Computed values

| Compound | System | Functional | Remark | Isotropic component of the ¹⁷⁷Hf hyperfine tensor [MHz] | ¹⁷⁷Hf anisotropic hyperfine parameter b (A∥ = a + 2b) [MHz] |
|---|---|---|---|---|---|
| ferroelectric orthorhombic hafnium dioxide | pair made of C replacing O and C replacing O, charge -1, spin 1/2, on the O site with 4 Hf at a mean 2.18 Å and the O site with 4 Hf at a mean 2.18 Å, about C1 symmetry, nucleus: Hf with 6 O at 2.05 to 2.42 Å and 1 C at 2.52 Å, 2.52 Å from the atom with the most spin | PBEsol on HSE06 geometries | hardly checked against measurements for such a metal; the electron may be partly the host's own; the orbital term is left out, and may be large; the isotropic part lacks core polarization | 44.2 | 5.90 |